First-principles data

With HSE12s, we obtain for Sc4Co2Sn5 in C2/m, no. 12 a DOS within ~0.4 eV of E_F of 0.401 states/eV per atom.

Calculations on TiRu5CoAl5 in I-4m2, no. 119 with HSE06 yield a DOS within ~0.4 eV of E_F of 0.426 states/eV per atom.

Calculations on AuAg2Sn3 in P6_3/mmc, no. 194 (on the lattice of AuCu2Sn3) with LDA yield a DOS within ~0.4 eV of E_F of 0.307 states/eV per atom.

Calculations on GaAl7N2As6 in Pm with r²SCAN yield a DOS within ~0.4 eV of E_F of 0.080 states/eV per atom.

Calculations on ordered SrNi2Mg1.5Zn1.5 in P6/mmm, no. 191 with HSE06 yield a DOS within ~0.4 eV of E_F of 0.394 states/eV per atom.

Calculations on Nb2CrMn3Ru6 in C2/m with HISS yield a DOS within ~0.4 eV of E_F of 0.298 states/eV per atom, a spin polarisation in the vicinity of the Fermi level of 45.92 % and a highest spin moment of any atom of 4.161 μB.

Calculations on Cr3AgSe8 in C2/m, no. 12 with TASK yield a DOS within ~0.4 eV of E_F of 0.366 states/eV per atom, a spin polarisation in the vicinity of the Fermi level of 44.94 % and a highest spin moment of any atom of 3.367 μB.

Calculations on Sc9Al3O2 in P-3m1, no. 164 (-3.6% uniaxial strain along [11-20], other dimensions held) with r²SCAN (remark: doubtful: the average over energy may be far from the value at the Fermi level itself, and can even change the other way) yield a DOS within ~0.4 eV of E_F of 0.822 states/eV per atom.